Calculated properties

Q: What does RPBE//r²SCAN+rVV10 give for a neutral P atom on As's site in clean (110)-oriented InAs surface (1.57 nm² surface cell) (remark: r2SCAN+rVV10 missed its lab check)?
A: The E(top layer) − E(layer 6) is 0.21 eV, the segregation energy from the 6th to the 2nd atomic layer, negative if favorable is 0.00 eV, the E_seg(6→3), negative = favourable is 0.03 eV and the segregation energy from layer 6 to layer 4, negative if favorable is 0.00 eV.

Task: estimate the ωB97M-V//r²SCAN+rVV10 result for a neutral P atom on Sb's site in clean AlSb(110) (1.61 nm² cell) (remark: r2SCAN+rVV10 missed its lab check).
Answer: E(top layer) − E(layer 6) 0.12 eV, segregation energy from the 6th to the 2nd atomic layer, negative if favorable -0.09 eV, E_seg(6→3), negative = favourable 0.07 eV and segregation energy from layer 6 to layer 4, negative if favorable -0.01 eV